{"compound": "ZnTiO3", "space_group": "P-1, No. 2", "system": "(001) biaxial strain, ε_∥ = +2%, ε_⊥ = 0", "method": "r2SCAN", "average nearest-neighbor distance [Å]": 1.854, "minimum first-shell distance around O [Å]": 1.764, "longest O bond length in the first coordination shell [Å]": 2.263}
{"compound": "Ba2Y2O5", "space_group": "C2/m, No. 12", "method": "r2SCAN+D3(BJ)-ATM", "electron effective mass [m_e]": 0.71}
{"compound": "B2Al4P5As", "space_group": "P3m1", "system": "+1.5% biaxial strain in the (0001) plane", "method": "HSE06", "lowest optical-branch frequency at the BZ center (negative for an imaginary mode) [cm⁻¹]": 63.20}
{"compound": "alpha-SnS", "space_group": "Pnma, No. 62", "system": "-1.5% strain applied along the [010] axis", "measured": "unstrained SnS (orthorhombic, Pnma): band gap 1.08 eV (single crystal, 300 K, indirect, optical absorption)", "method": "LDA", "remark": "doubtful: it relaxed to a cell whose proportions differ from the given one's by over 8%", "calculated E_gap [eV]": 0.37}